r²SCAN+rVV10 gives the reaction Si-H + HBr → Si-Br + H2 of one molecule with one Si-H bond in hydrogenated a-SiCN containing 21 atom % H (Si₄₆N₃₂C₂₆H₂₈ supercell) (at one 1.49 Å bond picked as typical, with the attacked Si bonded to 1 H, 1 N and 2 C, and the leaving H to 1 Si, before the molecule comes) (remark: the glass is a bond-switching model) a Bader charge of the attacked Si of 2.80 e and a Bader charge of the leaving H of -0.67 e. r2SCAN meta-GGA predicts that a Ga atom (bonded to 4 O at 1.81 to 1.86 Å) in amorphous Ga-Zn mixed oxide with a molar Ga-to-Zn ratio of 5:1 (undefected host, quenched structure no. 7) (remark: such values missed their lab check; a learned potential made the glass) has a quadrupole coupling C_Q of ⁷¹Ga of 8.9 MHz and a field-gradient asymmetry η of 0.88. PBEsol ΔSCF on HSE06 geometries predicts that a Si atom (bonded to 4 N at 1.71 to 1.81 Å; 1.8 Å from the defect's centre; 4.3 Å into the amorphous Si3N4 from the interface at the N face (000-1) of Al0.25Ga0.75N) at an N dangling bond (backed by two Si) (charge +1; 3.4 Å into the amorphous Si3N4 from the interface at the N face (000-1) of Al0.25Ga0.75N) in a stack of Si₃N₄ on polar-face Al₀.₂₅Ga₀.₇₅N (remark: atoms' shifts narrowly missed their lab check; one small model of the interface; the defect has rebonded away from its first site; the frozen core made Si's shifts 12% too large in test molecules) has a core-level Si 2p binding-energy shift (relative to the same atom without the defect) of 0.39 eV, an initial-state part of the Si 2p shift (relative to the same atom without the defect) of 0.49 eV and a final-state (screening) part of the Si 2p shift (relative to the same atom without the defect) of -0.10 eV. RPBE on rescaled r²SCAN geometries gives an isolated 1.09 nm thick (111) slab of Al₂Sc (Fd-3m) (atomic layers: 9, termination: Al on Sc (both faces), unrelaxed first interlayer spacing: 1.64 Å, temperature: 300 K, current direction: [1-21]) (remark: not checked against measurements) a ballistic conductance per width (Fermi level shifted by -0.2 eV) of 8.19 G₀/nm, a ballistic conductance per width (Fermi level shifted by -0.1 eV) of 7.46 G₀/nm, a ballistic conductance per width (Fermi level shifted by +0.1 eV) of 6.31 G₀/nm and a ballistic conductance per width (Fermi level shifted by +0.2 eV) of 4.85 G₀/nm.